Calculated properties

| Formula | Space group | Case | Theory | Remark | Result |
|---|---|---|---|---|---|
| Au7Co | Fm-3m | - | HSE | not the ground state | E_f -0.02 eV/atom |
| O6PtSr2V | Fm-3m | - | HSE | doubtful | average DOS within approximately ±0.2 eV of the Fermi level 0.149 states/eV per atom |
| Ga5In2PSb6 | R3m | +2.4% uniaxial strain along [0001] | CHGNet 0.3.0+D3(BJ) (machine-learned potential) | doubtful: it relaxed to a cell whose proportions differ from the given one's by over 8% | E_strain 1.743 meV per atom; uniaxial tensile stress (negative in compression) 0.767 GPa |
| Pb5S5SnTe | P3m1 | - | rev-vdW-DF2 | - | atomic volume 28.2 Å3/atom |
| B2In2Ru3 | Cmmm | - | optB88-vdW | - | average DOS within approximately ±0.2 eV of the Fermi level 0.596 states/eV per atom |
| Ag2MnSb2Se6 | C2/m | - | r²SCAN | - | magnetization M 0.38 Bohr magnetons per atom |
| CoK5O2Se | P4/mmm | - | r²SCAN | - | bulk elastic modulus 27 GPa |
| Au7Ni2 | P-31m | - | SevenNet-l3i5 (machine-learned potential) | - | lowest zone-centre optic mode frequency (negative when imaginary) 16.00 cm-1 |